With r2SCAN, we obtain for Sc2NiZn (space group Amm2) (on the lattice of Y2NiZn) a theoretical energy band gap of 0.00 eV.

With r²SCAN+D3(BJ), we obtain for tribromoborane (BBr3) (space group P6_3/m) (at 1 GPa) (remark: without LO-TO splitting) a highest phonon wavenumber at q = 0 (without LO–TO splitting) of 796 cm^-1.

With HSE06, we obtain for RhNi3Al4 (space group Im-3m) a theoretical energy band gap of 0.00 eV.

With PET-OMat-S (machine-learned potential), we obtain for Ge3As4 (space group I-43d) a frequency of the lowest Γ-point optical mode (negative values denote imaginary frequencies) of 14.87 cm^-1.

Calculations on Ta2Ti2Ru (space group I4/mmm) with PBEsol yield a theoretical energy band gap of 0.00 eV.

Calculations on AgCu2AsTe4 (space group I-42m) with PBEsol yield a stiffness matrix element C33 of 68.54 GPa, a stiffness matrix element C44 of 23.46 GPa, a Poisson's ratio (Hill) of 0.359, a polycrystalline longitudinal sound velocity of 3.579 km s⁻¹, a transverse elastic wave velocity in the polycrystal of 1.679 km s⁻¹ and a ΘD (elastic) of 187.1 K.

With PBEsol, we obtain for Ag2HgCl2Br2 (space group C2) (shear strain of +1.12% between the [001] and [010] directions) (remark: without LO-TO splitting) a highest phonon wavenumber at q = 0 (without LO–TO splitting) of 222 cm^-1.

Calculations on Ta3Mg (space group P4/mmm) (lattice parameters set to Ta3In values) with HSE06 yield a frequency of the lowest Γ-point optical mode (negative values denote imaginary frequencies) of 100.2 cm^-1.